| compound | space group | expt. | theory | result |
|---|---|---|---|---|
| MgV6O15 | Cm | - | r²SCAN | magnetic polarization J 0.087 T; DOS spin polarization at EF 95 % |
| Ni2FeO4 | Fd-3m | - | r²SCAN | magnetic polarization J 0.34 T; DOS spin polarization at EF -100 % |
| Mn(CO3)2 | R-3 | - | r2SCAN+U+rVV10 | magnetic polarization J 0.39 T |
| Sr2CaN | Immm | - | r2SCAN+rVV10 | magnetic polarization J 0.041 T; DOS spin polarization at EF 7 % |
| La5Ti4O15 | P-3c1 | - | r²SCAN | magnetic polarization J 0.040 T; DOS spin polarization at EF 88 % |
| Mn3O5 | P-1 | - | r²SCAN | magnetic polarization J 0.003 T; DOS spin polarization at EF -44 % |
| Ba3FeIr2O9 | P63/mmc | - | r²SCAN | magnetic polarization J 0.46 T; DOS spin polarization at EF -100 % |
| La11V4O26 | P-1 | - | r²SCAN | magnetic polarization J 0.018 T; DOS spin polarization at EF 100 % |
| Fe3Ge | Pm-3m | saturation moment per atom 1.65 μB (cubic L1_2 (ε1), 0 K) | r²SCAN | magnetic polarization J 1.85 T; DOS spin polarization at EF 19 % |
| RuCl2F | Immm | - | r2SCAN+rVV10 | magnetic polarization J 0.15 T; DOS spin polarization at EF -100 % |
| TlUTe2Br | P21/m | - | r2SCAN+rVV10 | magnetic polarization J 0.13 T |
| MnPdTe2 | R3m | - | r2SCAN+rVV10 | magnetic polarization J 0.43 T; DOS spin polarization at EF 21 % |